YMn6Sn6 (P6/mmm)
functional: r2SCAN
bulk modulus: 58 GPa